Calculated properties

compound	case	method	remark	result
amorphous indium gallium zinc oxide with an atomic ratio of In:Ga:Zn = 1:3:2	O atom (of a hydroxyl; neighbours Ga at 2.05 Å (which has 5 O), In at 2.28 Å (5 O), In at 2.34 Å (6 O); H at 0.991 Å; 0.99 Å from the defect) at interstitial H (charge +1; as a hydroxyl; nearest metals Ga at 2.4 Å, Zn at 2.6 Å, In at 2.6 Å, Ga at 2.7 Å and Zn at 2.9 Å)	HSE06 on r²SCAN geometries	such values missed their lab check; a learned potential made the glass	C_Q (e²qQ/h) of ¹⁷O 5.05 MHz; asymmetry parameter of the nuclear quadrupole interaction 0.68
amorphous indium gallium zinc oxide with an atomic ratio of In:Ga:Zn = 4:2:3	O atom (bonded to 2 In and 2 Zn; 2.46 Å from the defect) at an O vacancy holding one H (charge -1; as H on metal; the missing O was bonded to 2 In and 1 Zn; nearest metals In at 1.7 Å, In at 2.1 Å, Zn at 2.1 Å, In at 3.4 Å and In at 3.5 Å)	DFT (r2SCAN)	such values missed their lab check; a learned potential made the glass; metals trap two of the electrons, and in HSE06 such forms are almost never as stable as charge +1	C_Q (e²qQ/h) of ¹⁷O 3.03 MHz; asymmetry parameter of the nuclear quadrupole interaction 0.55
amorphous InGaZnO4 of low density (4.75 g/cm³)	O atom (bonded to 3 In; 3.95 Å from the defect) at an O vacancy holding two H (charge +2; as one H on metal and a hydroxyl; the missing O was bonded to 1 Ga and 2 Zn; nearest metals Ga at 1.8 Å, Zn at 2.5 Å, Zn at 2.8 Å, In at 3.1 Å and Ga at 3.7 Å)	LAK on r²SCAN geometries	such values missed their lab check; a learned potential made the glass	C_Q (e²qQ/h) of ¹⁷O 4.35 MHz
amorphous indium gallium zinc oxide with an atomic ratio of In:Ga:Zn = 5:1:3	O atom (bonded to 3 In and 1 Zn; 2.55 Å from the defect) at an O vacancy holding two H (charge +2; as one H on metal and a hydroxyl; the missing O was bonded to 3 In and 1 Zn; nearest metals In at 2.0 Å, In at 2.5 Å, In at 2.6 Å, Zn at 2.6 Å and In at 3.6 Å)	HSE06 on r²SCAN geometries	such values missed their lab check; a learned potential made the glass	C_Q (e²qQ/h) of ¹⁷O 1.46 MHz
amorphous indium-gallium oxide (1:1 In:Ga)	O atom (bonded to 3 In and 1 Ga; 2.90 Å from the defect) at interstitial H (charge -1; as H on metal; nearest metals In at 1.8 Å, Ga at 2.7 Å, In at 2.8 Å, Ga at 2.9 Å and Ga at 3.1 Å)	HSE06 on r²SCAN geometries	such values missed their lab check; a learned potential made the glass; usually not the lowest form at this charge	C_Q (e²qQ/h) of ¹⁷O -2.43 MHz
amorphous gallium-zinc oxide (1:5 Ga:Zn)	O atom (bonded to 4 Zn; to 5 Zn without the defect; 3.42 Å from the defect) at an O vacancy (charge 0; the missing O was bonded to 1 Ga and 2 Zn; nearest metals Ga at 1.6 Å, Zn at 1.6 Å, Zn at 1.7 Å, Zn at 3.2 Å and Ga at 3.3 Å)	HSE06 on r²SCAN geometries	such values missed their lab check; a learned potential made the glass	C_Q (e²qQ/h) of ¹⁷O -1.89 MHz
amorphous Ga2O3 (a-Ga2O3)	O atom (bonded to 3 Ga; 2.66 Å from the defect) at an O vacancy holding one H (charge -1; as H on metal; the missing O was bonded to 4 Ga; nearest metals Ga at 1.2 Å, Ga at 1.5 Å, Ga at 3.2 Å, Ga at 3.4 Å and Ga at 3.4 Å)	DFT (r2SCAN)	such values missed their lab check; a learned potential made the glass; metals trap two of the electrons, and in HSE06 such forms are almost never as stable as charge +1	C_Q (e²qQ/h) of ¹⁷O 6.20 MHz; asymmetry parameter of the nuclear quadrupole interaction 0.19
amorphous In-Ga oxide (In:Ga = 1:5)	O atom (bonded to 3 Ga at 1.90 to 1.97 Å), defect-free, quenched sample 1	HSE06 on r²SCAN geometries	such values missed their lab check; a learned potential made the glass	C_Q (e²qQ/h) of ¹⁷O 6.10 MHz
amorphous indium gallium zinc oxide with an atomic ratio of In:Ga:Zn = 10:1:1	O atom (bonded to 4 In; 3.39 Å from the defect) (the lower in coupling of 2 such) at an O vacancy (charge 0; the missing O was bonded to 3 In; nearest metals In at 1.7 Å, In at 2.1 Å, In at 2.1 Å, In at 3.1 Å and In at 3.6 Å)	DFT (r2SCAN)	such values missed their lab check; a learned potential made the glass	C_Q (e²qQ/h) of ¹⁷O -2.66 MHz; asymmetry parameter of the nuclear quadrupole interaction 0.23
amorphous In-Zn oxide (In:Zn = 2:1)	O atom (bonded to 3 In and 1 Zn; 2.33 Å from the defect) at an O vacancy (charge +2; the missing O was bonded to 3 In and 1 Zn; nearest metals Zn at 1.9 Å, In at 2.3 Å, In at 2.6 Å, In at 2.7 Å and In at 3.2 Å)	HSE06 on r²SCAN geometries	such values missed their lab check; a learned potential made the glass	C_Q (e²qQ/h) of ¹⁷O 3.10 MHz
amorphous indium-zinc oxide (1:1 In:Zn)	O atom (bonded to 2 In and 1 Zn at 2.07 to 2.27 Å), defect-free, quenched sample 3	DFT (r2SCAN)	such values missed their lab check; a learned potential made the glass; the sign means little, as η is near 1	C_Q (e²qQ/h) of ¹⁷O -3.65 MHz; asymmetry parameter of the nuclear quadrupole interaction 0.99
amorphous indium gallium zinc oxide with an atomic ratio of In:Ga:Zn = 5:1:6	O atom (bonded to 2 In and 1 Zn; 2.47 Å from the defect) at an O vacancy (charge +2; the missing O was bonded to 2 In and 2 Zn; nearest metals In at 2.2 Å, Zn at 2.2 Å, Zn at 2.2 Å, In at 2.3 Å and Zn at 3.6 Å)	LAK on r²SCAN geometries	such values missed their lab check; a learned potential made the glass; includes a lasting rearrangement of the glass	C_Q (e²qQ/h) of ¹⁷O 5.87 MHz
amorphous In-Zn oxide (In:Zn = 1:3)	O atom (bonded to 3 In and 1 Zn at 2.04 to 2.14 Å), defect-free, quenched sample 1	LAK on r²SCAN geometries	such values missed their lab check; a learned potential made the glass	C_Q (e²qQ/h) of ¹⁷O -1.66 MHz
amorphous Ga-Zn oxide (Ga:Zn = 1:1)	O atom (bonded to 3 Ga; 3.17 Å from the defect) at interstitial H (charge -1; as a hydroxyl; nearest metals Ga at 2.4 Å, Zn at 2.4 Å, Ga at 2.7 Å, Ga at 2.8 Å and Ga at 2.8 Å)	LAK on r²SCAN geometries	such values missed their lab check; a learned potential made the glass; metals trap two of the electrons, and in HSE06 such forms are almost never as stable as charge +1; includes a lasting rearrangement of the glass	C_Q (e²qQ/h) of ¹⁷O 4.78 MHz
amorphous Ga-Zn oxide (Ga:Zn = 5:1)	O atom (bonded to 2 Ga and 1 Zn at 1.85 to 2.01 Å), defect-free, quenched sample 2	r²SCAN with semicore states	such values missed their lab check; a learned potential made the glass	C_Q (e²qQ/h) of ¹⁷O 5.44 MHz
amorphous indium gallium zinc oxide with an atomic ratio of In:Ga:Zn = 1:1:2	O atom (neighbours Zn at 2.05 Å (which has 4 O), In at 2.18 Å (6 O), In at 2.21 Å (5 O), In at 2.29 Å (5 O); 2.87 Å from the defect) at an O vacancy holding one H (charge +1; as H on metal; the missing O was bonded to 1 In, 1 Ga and 2 Zn; nearest metals Zn at 1.9 Å, Ga at 1.9 Å, In at 2.2 Å, Zn at 2.4 Å and In at 3.4 Å)	LAK on r²SCAN geometries	such values missed their lab check; a learned potential made the glass	C_Q (e²qQ/h) of ¹⁷O -2.37 MHz; asymmetry parameter of the nuclear quadrupole interaction 0.83